Formula & Space group & Case & Theory & Remark & Result \\
\hline
ScGa3N4 & Cm & Ga vacancy, 2a site at x = 0.5, y = 0, z = 0.49, growth conditions giving the lowest defect formation energy & r²SCAN with HSE06 band edges & further charges may be stable & formation energy with Fermi level at valence band top (charge -3) 12.57 eV \\
hafnon (HfSiO4) & - & P-Y pair (P_Si–Y_Hf) & r2SCAN & - & metastable transition level above valence band (0/-1) 5.94 eV; metastable transition level above valence band (-1/-2) 4.28 eV \\
TaRuSb & F-43m & Se substituting for Sb, at the allowed chemical potentials that minimize its formation energy & r²SCAN with HSE06 band edges & further charges may be stable & formation energy with Fermi level in mid gap 1.19 eV \\
CrPSe3S & C2/m & (001) surface, ending in 2 Se over Se, from the bulk band edges & r²SCAN+rVV10 & - & electron affinity 5.02 eV \\
EuMn2As2 (10-11) surface & P-3m1 & terminated by Mn over As & r2SCAN & - & work function 3.04 eV \\
BaCu6Ge2S8 & Pbcm & Cu-on-Ge antisite defect, Wyck. 4c, x/a = 0.01, y/b = 0.25, z/c = 0 & HSE06 & - & transition level above valence band (-2/-3) 1.76 eV; transition level below conduction band (-2/-3) 0.33 eV \\
Co4Ga (121) surface & I4/m & terminated by Co4Ga over Co4Ga & r2SCAN & - & surface energy 1.89 J/m2 \\
LaS2 & Pnma & S vacancy, Wyck. 4c, x/a = 0.39, y/b = 0.25, z/c = 0.14 & HSE06 & - & transition level above valence band (+2/0) 0.41 eV; transition level below conduction band (+2/0) 0.90 eV \\
defect chalcopyrite ZnIn2Te4 (100) surface & - & terminated by Te over Te and ZnIn2, from the bulk band edges & HSE06 & - & electron affinity 4.32 eV \\
ZnGeAs1.5P0.5 & I-42d & random alloy & r2SCAN & - & formation energy -0.24 eV/atom \\
CsSbF6 & R-3 & Mo substituting for Sb & r²SCAN with HSE06 band edges & - & unpaired electrons (charge +1) 0.00; unpaired electrons (charge 0) 1; unpaired electrons (charge -1) 2 \\
SrV4O9 (100) surface & P4/n & terminated by O over VO, from the bulk band edges & HSE06 & - & ionization potential 8.16 eV \\
titanite-type CaAlSiO4F & - & B substituting for Si, at the allowed chemical potentials that minimize its formation energy & r²SCAN with HSE06 band edges & further charges may be stable & formation energy with Fermi level in mid gap 0.79 eV \\
Mg2Ge3O8 & C2/m & O self-interstitial & r²SCAN with HSE06 band edges & - & unpaired electrons (charge +2) 0.00; unpaired electrons (charge 0) 0.00; unpaired electrons (charge -1) 1; unpaired electrons (charge -2) 0.00 \\
BaSe3 (001) surface & P-421m & terminated by 2 Se over Se & r²SCAN+rVV10 & - & outer atoms move out from slab middle (Se) -0.09 Å \\
RhTaO4 & I41md & (100) surface, ending in O over RhTaO2, from the bulk band edges & r2SCAN & - & ionization potential 6.46 eV \\